Calculated properties

HISS gives V_As near the HfO₂/GaAs(001) interface (Ga-terminated GaAs) (at 7.6 Å into GaAs off interface 1, the cation-terminated GaAs (001) upper face bordering HfO₂, with bonds to 4 Ga) (remark: one site in one model; the same calculation in HSE06 missed its lab check) an effective correlation energy U for defect charge q = +2 of -0.33 eV, an effective correlation energy U for defect charge q = +1 of 1.09 eV and an effective correlation energy U for defect charge q = 0 of -0.06 eV.
harmonic transition-state theory on rev-vdW-DF2 predicts that the reaction Rh(C2H4)2(Cp)* + O* → Rh(cyclo[CCHCHCHCH])(C2H4)2* + OH* on Rh(111) (remark: this method missed its lab check on barriers; an adsorbate's ring lies on the surface, and has nearly left its metal) has a log10 k_b (s⁻¹ per site, unit coverages) at 300 °C of -8.8.
r2SCAN predicts that an extra Sn atom in hydrogenated amorphous carbon (a-C:H) with 36% H (charge 0, mean over cells' lowest sites) (remark: this method missed its lab check; the glass is a bond-switching model) has a distance from Sn to its nearest neighbor of 2.19 Å.
RPBE//rev-vdW-DF2 predicts that the reaction SiF2CH3* → SiFCH3* + F* on Si/Ti-terminated Ti5Si3(0001) (remark: not checked against measurements; the program warned about an electronic state) has a reaction energy with each species adsorbed separately of -0.48 eV.
PBEsol gives the band of the O-H stretch of OH bonded to two Zn (one mode per cell) at the reacting site before the step O-H* + O-ZnEt* → (O)2Zn* + C2H6 (earlier: ZnEt2 binds at O-H and loses Et as C2H6) on amorphous InGaZnO₄ slab bearing 6.9 OH per square nanometer of surface (1.2 nm² surface cell) (remark: one small patch, and a learned potential made the glass) a mean bond length ⟨r⟩ of the stretching bonds of 0.976 Å.
r2SCAN+rVV10 predicts that a wurtzite Al₀.₆₇Sc₀.₃₃N(0001) thin-film capacitor with its top and bottom W(110) electrodes shorted together (8 cation planes thick, ordered alloy with zigzag chains of the rarer cation, bcc W strained to fit the film, abrupt single-domain model, with 1 N added for each outermost cation at its top interface, polarized toward the top interface, at the interface that the polarization points toward) (remark: not checked against measurements) has an Al(film)–W(electrode) contacts per unit interface area of 7.2 per nm², a closest Al(film)···W(electrode) contact of 3.29 Å and a mean separation of film Al and electrode W atoms in contact across the interface of 3.33 Å.
HSE06 ΔSCF on r2SCAN+rVV10 geometries gives an N atom (bonded to 2 C and Zr, and to Ge of the surface; one of 2 alike) of intact adsorbed Zr(NMe2)4 on bare (100)-oriented germanium surface with asymmetric dimers in a primitive (2×2) pattern (areal coverage of 0.78 per square nanometer) (remark: not checked against measurements) a N 1s BE shift vs. N bonded to 2 C and Zr in TDMAZ vapor of 0.83 eV.
CCSD(T)//ωB97X-D3(BJ) predicts that the gas-phase dissociation Al(EtCp)Me → AlMe + EtCp (remark: not checked against measurements) has a bond dissociation energy (BDE) at 0 K of 1.93 eV.
DD-PBE0 on HSE06 geometries predicts that the B–Al complex (B_C–Al_Si) in β-silicon carbide (3C polytype, charge -1, spin 1/2, about C3v symmetry, nucleus: Al with 3 C at 1.96 Å and 1 B at 2.13 Å, part of the defect, 2.13 Å from the atom with the most spin) (remark: the isotropic part lacks core polarization) has an isotropic ²⁷Al HFCC of 70.0 MHz and an axial part b of the aluminum-27 hyperfine interaction (A∥ = A_iso + 2b) of 28.2 MHz.
r2SCAN + SOC + Boltzmann transport with a constant mean free path predicts that orthorhombic GeLuPd (space group Imm2, #44) (relaxed using the r2SCAN functional, a the shortest axis and b the longest) (remark: the same calculation in r2SCAN missed its lab check; so anisotropic that a polycrystal's value can lie far from the mean) has an apparent carrier concentration from the magnitude of the mean Hall coefficient at 295 K of 1.43 ×10²² cm⁻³ and a μ_H(295 K) per nm of mean free path of 1.67 cm2/V·s.
harmonic transition-state theory on optB88-vdW//rev-vdW-DF2 gives decomposition of AlH(CH₃)₂* to AlH(CH₃)* + CH₃* on θ-phase CuAl₂(001) with Al termination and a dmap precoverage of 2.2/nm² (1.83 nm² cell, dmap: 1-dimethylamino-2-propoxide) (remark: the same calculation in rev-vdW-DF2 missed its lab check on clean surfaces' barriers; the layer rearranges into a higher form than its reference, and a lower one may exist; the surface itself rearranges) a log10(k_f/s⁻¹) at 200 °C of 4.0, a log10(k_f/s⁻¹) at 300 °C of 5.6 and a log10(k_f/s⁻¹) at 400 °C of 6.8.
HSE06 gives Al on Si's site next to Al on Si's site in HfSiO4 (space group I41/amd) (charge -1, spin 1/2, about Cs symmetry, nucleus: O with 1 Si at 1.63 Å and 2 Hf at 2.11 to 2.30 Å, 2.79 Å from the atom with the most spin, mean of 2 alike) (remark: this charge is never the stable one) a ¹⁷O A-tensor eigenvalue of smallest magnitude of 0.43 MHz, an intermediate-magnitude principal value of the ¹⁷O hyperfine tensor of 0.56 MHz, a principal component of A(¹⁷O) with the largest absolute value of -15.2 MHz and a core-polarization contribution to the ¹⁷O isotropic hyperfine coupling constant of 4.13 MHz.
r2SCAN gives a Zn atom (bonded to 5 O; 3.45 Å from the defect) at an O vacancy holding two H (charge 0; as two H on metals; the missing O was bonded to 1 Ga and 3 Zn; nearest metals Ga at 1.6 Å, Zn at 2.1 Å, Zn at 2.2 Å, Zn at 3.0 Å and Zn at 3.5 Å) in amorphous Ga-Zn oxide (Ga:Zn = 1:5) (remark: such values missed their lab check; a learned potential made the glass; includes a lasting rearrangement of the glass) a ⁶⁷Zn quadrupole coupling C_Q (eQV_zz/h) of -9.9 MHz and an EFG tensor asymmetry of 0.89.
PBEsol gives random substitution of silicon by chlorine in orthorhombic titanium disilicide (space group Fddd, #70) (Si-site fraction 4%, overall site fraction 2.9/100) a root mean square deviation (RMSD) of atomic positions from the lattice sites of 0.07 Å and a largest principal strain against the perfect crystal at equal volume, in any cell, uncertain by up to 2 points of 0.2 %.
PBEsol gives Os/Hf(0001) (single adatom) (remark: the same calculation in r2SCAN+rVV10 missed its lab check on metal adatoms) an adsorption energy referenced to the isolated gas-phase atom (negative if bound) of -8.797 eV.
ωB97M-V/C-PCM//B3LYP-D4 gives aqueous HF/H₃PO₄ etching of the Si-O bond of Si(OH)₂F-OH (1 M pre-complexed etchant, +3 explicit H2O, associative route) (remark: this method missed its lab check) a Gibbs energy change ΔG for forming the prereaction complex from the separated reactants at 25 °C of 22.0 kJ/mol, a G_rel of the Si–F bond-forming, H-transfer transition state TS1 (25 °C, zero at separated reactants) of 52.3 kJ/mol, a ΔG for forming the first intermediate, an adduct, from the separate reactants at 25 °C of 18.7 kJ/mol, a ΔG(separated reactants → adduct Int2) at 25 °C of 31.7 kJ/mol, a Gibbs energy ΔG at 25 °C of the third intermediate (an adduct) referenced to infinitely separated reactants of 17.1 kJ/mol and a Gibbs free energy of TS3 (Si-O bond cleavage) relative to the separated reactants at 25 °C of 22.7 kJ/mol.
HISS + one-dimensional multiphonon theory with HSE06 coupling predicts that a P-on-N substitution in wurtzite aluminum nitride (μ_tot(q = +3) = 1 μB, μ_tot(q = +2) = 0 μB) (remark: the same atoms are lower as another defect; the repulsion is overstated; depends on where the coupling is taken; such values missed their lab check badly, and real capture can be far faster) has a direct multiphonon hole capture cross-section at room temperature, charge state +2 of 3.8e-24 cm².
TASK gives orthorhombic CoSi₂Y (space group Cmcm, #63) (remark: not checked against measurements) a ρλ along the a axis at constant λ of 11.2 ×10⁻¹⁶ Ω m², a ρ₀λ product along b (constant mean free path approximation) of 32.3 ×10⁻¹⁶ Ω m², a resistivity–mean free path product for transport along c, constant-λ approximation of 8.66 ×10⁻¹⁶ Ω m² and a direction-averaged ρ₀λ product (constant mean free path approximation) of 12.7 ×10⁻¹⁶ Ω m².
HSE06 gives interstitial Ru in rock-salt PbSe (space group Fm-3m) (with the pure elements as reservoirs) (remark: a lower state may be missing; a hybrid suits this metal reservoir poorly; not checked against measurements) a defect formation enthalpy with the Fermi energy at midgap of 2.29 eV, a most stable charge state with the Fermi level at midgap of 1 e, an E_form at the VBM (q = +3) of 1.73 eV, an E_form at the VBM (q = +2) of 1.74 eV, an E_form at the VBM (q = +1) of 1.93 eV and an E_form at the VBM (q = 0) of 2.63 eV.
PBEsol predicts that the band of the symmetric N-H stretch of hydrogen-bonded NH2 bonded to Hf and Si (one mode per cell) at the reacting site after the step N-H* + HfCl4 → N-HfCl3* + HCl on β-Si3N4(0001) with 6.0 NH2 and 6.0 NH per nm² (1.5 nm² cell) (remark: such values missed their lab check in r2SCAN+rVV10; the product may have lower forms) has a harmonic vibrational frequency of 3244 cm^-1.
HSE06 predicts that a Si dangling bond (backed by three N) with added Cl near the interface of SiO2 on Si3N4 (model 2) (depth in a-Si₃N₄ = 2.3 Å, relative to interface 1) (remark: one site in one model; the site was built around H, so may be tight; a lower structure may be missing; not checked against measurements) has a defect passivation energy, Cl₂ molecule reference, mid-gap Fermi level of amorphous Si₃N₄ (negative = energy released) of -2.89 eV and a ΔE_pass for HCl → passivated defect + 1/2 H₂, E_F at midgap of a-Si₃N₄ (negative = exothermic) of -1.91 eV.
LDA gives PbGeSSe in SnS-type monolayer form, Ge and Se up, Pb and S down (uniform polarization reversal at fixed lattice) (remark: not checked against measurements) an activation barrier for polarization switching of 13.86 meV per 4-atom cell.
r2SCAN on HSE06 geometries predicts that an Au-on-Ga substitution in wurtzite gallium(III) nitride (space group P6₃mc, #186) (charge 0, spin 1, about Cs symmetry, nucleus: Au with 4 N at 2.12 to 2.20 Å, part of the defect and with the most spin) (remark: the ground state is unsure) has a ∫(ρ↑ − ρ↓) dV over the atom's Voronoi cell of 0.614 electrons.
LAK on r2SCAN geometries gives an O atom (bonded to 3 In and 1 Zn; 3.29 Å from the defect) at an O vacancy with one H 2.8 Å away (charge -1; as H on metal; the missing O was bonded to 3 In; the metals nearest to the vacant site are In at 1.4 Å, Zn at 2.0 Å, Zn at 2.4 Å, In at 2.5 Å and Zn at 3.2 Å) in amorphous In-Zn-O with In:Zn = 2:1 (remark: such values missed their lab check; a learned potential made the glass; the structure isn't a minimum in HSE06; it may ionize in a larger cell; metals trap two of the electrons, and in HSE06 such forms are almost never as stable as charge +1) a ¹⁷O NMR quadrupolar coupling parameter C_Q of -2.32 MHz.
DD-PBE0 on HSE06 geometries predicts that the Zn–Al complex (Zn_Sn–Al_Sn) in rutile stannic oxide (space group P4₂/mnm, #136) (charge -2, spin 1/2, about Cs symmetry, nucleus: Sn with 6 O at 2.06 to 2.10 Å, 3.56 Å from the atom with the most spin) (remark: the isotropic part lacks core polarization) has a Fermi contact term of the ¹¹⁹Sn hyperfine interaction of 17.7 MHz and an anisotropic ¹¹⁹Sn hyperfine coupling constant b (A∥ = a + 2b) of -0.46 MHz.
PBE0-D3(BJ)/SMD//B3LYP-D4 with 12 explicit outer waters gives the aqueous equilibrium [Cd(H3SiO4)(H2O)5]⁺ + H3SiO4⁻ ⇌ [Cd(H3SiO4)2(H2O)4] + H2O (ligand, in any protonation state: silicate) (remark: the same calculation in ωB97M-V/SMD missed its lab check; the method's mean absolute error on like measurements is 3.3 log units) a log10 K_assoc at T = 25 °C of 2.7.
r2SCAN predicts that an O atom (of a hydroxyl; neighbours Ga at 2.02 Å (which has 5 O), Zn at 2.04 Å (3 O), In at 2.29 Å (6 O); H at 0.974 Å; 0.97 Å from the defect) at interstitial H (charge -1; as a hydroxyl; nearest metals Zn at 2.3 Å, Ga at 2.3 Å, In at 2.5 Å, Ga at 2.8 Å and Ga at 3.0 Å) in amorphous In-Ga-Zn oxide (In:Ga:Zn = 1:4:1) (remark: such values missed their lab check; a learned potential made the glass; metals trap two of the electrons, and in HSE06 such forms are almost never as stable as charge +1) has a ¹⁷O NMR quadrupolar coupling parameter C_Q of -5.22 MHz and an EFG tensor asymmetry of 0.17.
r2SCAN predicts that the 3C polytype of SiC (F-43m) in which zinc substitutes for 1.56% of the silicon atoms (7.6×10²⁰ dopants per cm³) (periodically repeated neutral impurity with -43m point symmetry, at the pure host's r2SCAN lattice constants) (remark: not checked against measurements) has a mean bond distance between the zinc atom and its first neighbours of 2.039 Å, a distance of Zn from the ideal lattice position of 0.00 Å, a magnetic moment per dopant atom of 2 Bohr magnetons and a mean NN distance d_NN of the replaced atom (undoped host) of 1.887 Å.
B3LYP-D4/C-PCM gives the transition state in the aqueous oxidation of the Ge-Si bond of GeH(SiH3)2-SiH3 (a cluster model of SiGe) by peracetic acid with HF (3 further explicit waters, etchant at 1 mol/L, its parts already together, one-step oxidation; at this point: Ge-O forms, Si-O forms, Ge-Si breaks, O-O breaks and 4 H transfers) an interatomic distance r(Ge-Si) for the bond to the departing group of 2.500 Å, a magnitude of the imaginary vibrational frequency of 482 cm^-1, a length of the partially formed Ge-O bond of 2.667 Å and an angle between the forming bond and the leaving-group bond of 42 °.
r2SCAN predicts that an O atom (bonded to 1 In and 2 Ga; 2.50 Å from the defect) at interstitial H (charge -1; as H on metal; nearest metals Ga at 1.7 Å, In at 2.2 Å, In at 2.8 Å, Ga at 2.9 Å and Ga at 3.1 Å) in amorphous In-Ga oxide (In:Ga = 2:1) (remark: not checked against measurements; a learned potential made the glass; the structure isn't a minimum in HSE06; usually not the lowest form at this charge; without the cell's charged background, about 0.2 eV higher per unit of positive charge; with the core hole its sign may differ) has a ΔE_B(O 1s, initial state) with respect to the pristine-film O average of 0.05 eV and a defect-induced initial-state shift in the O 1s binding energy of the same atom of -0.09 eV.
r2SCAN predicts that a Zn atom (bonded to 4 O; 3.27 Å from the defect) at an O vacancy holding one H (charge +1; as H on metal; the missing O was bonded to 2 In and 2 Zn; nearest metals Zn at 1.9 Å, In at 2.1 Å, In at 2.2 Å, Zn at 2.7 Å and Zn at 3.4 Å) in amorphous In-Zn-O with In:Zn = 1:2 (remark: not checked against measurements; a learned potential made the glass; includes a lasting rearrangement of the glass; without the cell's charged background, about 0.2 eV higher per unit of positive charge; with the core hole its sign may differ) has a ΔE_B(Zn 1s, initial state) with respect to the pristine-film Zn average of 0.03 eV and a defect-induced initial-state shift in the Zn 1s binding energy of the same atom of -0.05 eV.
r2SCAN gives an O atom (bonded to 1 Ga and 3 Zn; to 1 Ga and 2 Zn without the defect; 3.41 Å from the defect) at interstitial H (charge -1; as H on metal; nearest metals Zn at 1.6 Å, Zn at 1.6 Å, Ga at 3.0 Å, Zn at 3.5 Å and Zn at 3.6 Å) in amorphous Ga-Zn-O with Ga:Zn = 1:2 (remark: not checked against measurements; a learned potential made the glass; usually not the lowest form at this charge; includes a lasting rearrangement of the glass; without the cell's charged background, about 0.2 eV higher per unit of positive charge; with the core hole its sign may differ) a ΔE_B(O 1s, initial state) with respect to the pristine-film O average of 0.34 eV and a defect-induced initial-state shift in the O 1s binding energy of the same atom of 0.18 eV.